Computed values

According to r2SCAN, an additional iridium atom in the amorphous ZnSnO3 matrix (charge +3 e, most stable site in each amorphous cell, cell-averaged) (remark: a learned potential made the glass) has a Bader effective charge of Ir, positive for electron loss of 1.43 e and a total magnetization of 0.0 μB. At the r²SCAN on r²SCAN+rVV10 geometries level, a surface Ir atom (bonded to 9 Ir, and to Ti of the adsorbate; level with the adsorbate-free surface's top heavy atom) beside intact adsorbed TiI4 on clean Ir(111) surface (coverage = 0.98/nm2) (remark: partly dissociated, with a bond stretched by over 18%; at best metastable, as a reacted form is lower) shows a ground-state Bader charge of Ir of -0.29 e and a q_Bader(Ir) with the core hole (hole charge included) of -0.41 e. At the r2SCAN level, vacancy-assisted Ir migration in cobalt disilicide in Fm-3m (begun from Ir on an Si site and an Si vacancy, lowest pair configuration with Ir relocated to an Co site) shows a Bader charge of Ir in the lowest-energy configuration of -2.18 e, a local magnetic moment on Ir in the most stable configuration of 0 μB, a relaxation volume in the lowest-energy state of -2.0 Å³, a closest Ir-Si contact in the lowest-energy structure of 2.36 Å and a closest Ir-Co contact in the lowest-energy structure of 2.64 Å.